formula & system & theory & remark & result \\
\hline
adsorbed PF on Al-terminated NiAl(100) & - & r²SCAN+rVV10//rev-vdW-DF2 & the same calculation in rev-vdW-DF2 missed its lab check; some starts fell apart, so it may be short-lived & formation energy taking HF(g), PH$_3$(g) and H$_2$(g) as reference states -2.45 eV \\
C vacancy near the interface of a SiO$_2$ layer on 4H-SiC(11$\bar{2}$0) & 0.7 Å into the 4H-SiC from interface 1, at a site bonded to 4 Si & HSE06 & one site in one model; this method missed its lab check & Fermi-contact term A$_{iso}$ for Si-29, atom of highest spin density, q = +1 -704.6 MHz \\